Q: What does rev-vdW-DF2 give for CH₂C(OH)CHCO(ads) → CH₂C(O)CHCO(ads) + H(ads) on the Ni(111) surface?
A: The O–H distance in the transition state, breaking bond is 1.38 Å, the absolute value of the transition-state imaginary frequency, frozen slab is 1181 cm^-1, the net charge on the adsorbate at the saddle point (Bader partitioning) is -0.89 e and the ΔE_ZPE‡ for the forward reaction is -0.18 eV.

Task: estimate the rev-vdW-DF2 result for Hacac* → acac* + H* on the Mo(111) surface (Hacac: acetylacetone (enol), acac: acetylacetonate).
Answer: O–H distance in the transition state, breaking bond 1.32 Å, absolute value of the transition-state imaginary frequency, frozen slab 1351 cm^-1, net charge on the adsorbate at the saddle point (Bader partitioning) -1.50 e and ΔE_ZPE‡ for the forward reaction -0.19 eV

Task: estimate the rev-vdW-DF2 result for the reaction COH* → CO* + H* on Ru(0001).
Answer: O–H distance in the transition state, breaking bond 1.31 Å, absolute value of the transition-state imaginary frequency, frozen slab 1563 cm^-1, net charge on the adsorbate at the saddle point (Bader partitioning) -0.53 e and ΔE_ZPE‡ for the forward reaction -0.19 eV